First-principles data

Crystal; Symmetry; Case; Theory; Remark; Result; lab value
tetragonal SbScSr; I4/mmm; -; r2SCAN meta-GGA; -; ΔHf -0.96 eV/atom; -
MnNi2Ga; P4/mmm; -; DFT-LDA; -; calculated energy band gap 0.00 eV; MnNi2Ga (phase not stated): band gap 0 eV (metallic, no gap)
δ-titanium(II) hydride; -; uniaxially strained by -1% along [110]; LAK; -; "density of states within about 0.2 eV of the Fermi energy 0.392 states/eV per atom; average vF 2.363 10⁵ m/s; E_strained − E_unstrained -3.320 meV/atom; longitudinal stress in uniaxial tension (+) or compression (−) 1.517 GPa"; -
rhombohedral Cu5Sn; R32; +1.5% [1-100]/[0001] shear strain; optB88-vdW; -; calculated energy band gap 0.00 eV; unstrained Cu5Sn (phase not stated): band gap 0 eV (metallic, no gap)
monoclinic GeHfN2O; Cc; under biaxial strain of -0.5% in the (001) plane; HSE06 hybrid DFT; -; "a-axis lattice constant 10.12 Å; cell length b 6.138 Å; c-axis lattice parameter 5.436 Å; density 5.805 g/cm³; mean nearest-neighbour (NN) spacing 1.815 Å; shortest bond length from O to its first coordination sphere 1.751 Å"; -
monoclinic O2P2S3; C2/c; -; r2SCAN+D3(BJ); -; P-site bond length averaged over the 2 nearest neighbours 2.090 Å; -
tetragonal CrNiPd6; P4/mmm; -; r2SCAN meta-GGA; not the ground state; "density of states within about 0.2 eV of the Fermi energy 1.461 states/eV per atom; spin polarization around the Fermi energy -4.66 %; largest local spin magnetic moment μ_spin 3.271 μ_B"; -
C15H26O3S; P1; at 1.5 GPa; HSE06+D3(BJ); -; "calculated minimum direct energy gap 5.868 eV; hole conductivity effective mass (directional harmonic mean) 5.120 m_e"; -
tetragonal MnPd8; I4/mmm; ferromagnetic (001) planes stacked antiferromagnetically; HSE06 hybrid DFT; -; V/N 15.0 Å3/atom; -
orthorhombic Au2InMn; Pmmm; -; HSE06 hybrid DFT; doubtful: it includes the strain energy of another functional's geometry; ΔHf -0.24 eV/atom; -
tetragonal ordered Fe2Ga0.5Al2.5; P4/mmm; non-spin-polarized; r2SCAN meta-GGA; -; "density of states within about 0.4 eV of the Fermi energy 0.830 states/eV per atom; energy relative to the ferromagnetically initialized state 107.5 meV per Fe atom"; -
CaC4O4; I41/amd; -0.8% uniaxial strain along [100]; CHGNet 0.3.0 (machine-learned potential); -; V/N 13.7 Å3/atom; -